Computed values

Ir(C<sub>2</sub>H<sub>4</sub>)<sub>2</sub>(acac)* on Ir(211) with 7.7 pre-adsorbed O* per nm², 1.82 nm² cell, acac: acetylacetonate by RPBE//rev-vdW-DF2 (remark: the same calculation in rev-vdW-DF2 missed its lab check on clean surfaces; it may split as it lands) → change in adsorption energy relative to the clean surface (positive = weaker binding) 0.58 eV
SiH3SiH2 adsorbed on Ni-terminated δ-Ni2Si(100) (axes b < a < c) precovered with 2.9 PF3 per nm², 1.05 nm² cell by RPBE//rev-vdW-DF2 (remark: the same calculation in rev-vdW-DF2 missed its lab check on clean surfaces; the layer rearranges into a higher form than its reference, and a lower one may exist; a bond is so stretched that an adsorbate may be little more than its pieces) → change in adsorption energy relative to the clean surface (positive = weaker binding) 0.57 eV
chd adsorbed on Ru(0001) precovered with 1.3 hfac per nm², 1.59 nm² cell, chd: 1,3-cyclohexadiene, hfac: hexafluoroacetylacetonate by RPBE//rev-vdW-DF2 (remark: the same calculation in rev-vdW-DF2 missed its lab check on clean surfaces; the clean surface's cell may differ in width) → change in adsorption energy relative to the clean surface (positive = weaker binding) -0.08 eV
atomic Cl adsorbed on Co/Si-terminated CoSi(100) precovered with 3.2 Me-amd per nm², 1.56 nm² cell, Me-amd: N,N'-dimethylacetamidinate by r2SCAN+rVV10//rev-vdW-DF2 (remark: the same calculation in rev-vdW-DF2 missed its lab check on clean surfaces; the layer rearranges into a lower form than its reference; the slab's lower magnetic state isn't used; the clean surface's cell may differ in width) → change in adsorption energy relative to the clean surface (positive = weaker binding) -0.21 eV
SiHI<sub>2</sub> adsorbed on Ni/Si-terminated NiSi(111) precovered with 1.9 dmap per nm², 1.54 nm² cell, dmap: 1-dimethylamino-2-propoxide by RPBE//rev-vdW-DF2 (remark: the same calculation in rev-vdW-DF2 missed its lab check on clean surfaces; an adsorbed state may be short-lived; the layer has a lower arrangement that the search missed; the clean surface's cell may differ in width) → change in adsorption energy relative to the clean surface (positive = weaker binding) 0.80 eV
SiHCl2 adsorbed on Si-terminated MnP-type RhSi(011) (axes b < a < c) precovered with 4.4 CH2CHCH2 per nm², 1.58 nm² cell by optB88-vdW//rev-vdW-DF2 (remark: the same calculation in rev-vdW-DF2 missed its lab check on clean surfaces; the layer rearranges into a higher form than its reference, and a lower one may exist; an adsorbed state may be short-lived) → change in adsorption energy relative to the clean surface (positive = weaker binding) 1.09 eV
Mo(CH2CHCHCH2)3 adsorbed on Mo(110) precovered with 11.4 H per nm², 1.75 nm² cell by rev-vdW-DF2 (remark: this method missed its lab check on clean surfaces; an adsorbed state may be short-lived) → change in adsorption energy relative to the clean surface (positive = weaker binding) 3.46 eV
Rh(acac)(cod) adsorbed on Rh(211) precovered with 5.6 Al per nm², 1.78 nm² cell, acac: acetylacetonate, cod: 1,5-cyclooctadiene by rev-vdW-DF2 (remark: this method missed its lab check on clean surfaces; it may split as it lands; the clean surface was searched harder than the layer) → change in adsorption energy relative to the clean surface (positive = weaker binding) 0.30 eV